DFT results

According to rev-vdW-DF2, the reaction Ru(PhEt)(chd)* + O* → Ru(cyclo[CH2CHCHCHCHCH])(PhEt)* + OH* on Ru(0001) precovered with 5.0 O per nm² (1.59 nm² cell, PhEt: ethylbenzene, chd: 1,3-cyclohexadiene) (remark: this method missed its lab check on clean surfaces' barriers) has an activation barrier from the separately adsorbed reactants of 2.03 eV. According to r2SCAN+rVV10//rev-vdW-DF2, the reaction of adsorbed cyclo[C(CHCH)CCHCHCHCH] with adsorbed O to adsorbed cyclo[C(CHCH)CCCHCHCH] and OH on Mo(321) (remark: the same calculation in rev-vdW-DF2 missed its lab check) has an activation barrier from the separately adsorbed reactants of 1.14 eV. At the RPBE//rev-vdW-DF2 level, the reaction of adsorbed cyclo[CCCH2CH2CH(O)CHCH2CH2] with adsorbed O to adsorbed cyclo[CCCH2CH2CCH(O)CH2CH2] and OH on Ir(211) (remark: a lower path, on which other bonds change too, may exist; a much lower path may exist) shows an activation barrier from the separately adsorbed reactants of 2.47 eV. At the RPBE//rev-vdW-DF2 level, the reaction RhCp(CO)2* + O* → Rh(cyclo[CCHCHCHCH])(CO)2* + OH* on Rh(111) shows an activation barrier from the separately adsorbed reactants of 1.45 eV.